Simulation summary

Q: What does r²SCAN give for intermetallic IrCoNi4Al6 (space group I4mm)?
A: The single-crystal elastic constant C33 is 253.9 GPa, the single-crystal elastic constant C44 is 139.2 GPa, the VRH Poisson's ratio is 0.302, the polycrystalline P-wave velocity is 6.399 km/s, the transverse acoustic velocity v_T in polycrystalline form is 3.407 km/s and the Debye temperature from elastic wave velocities is 494.9 K.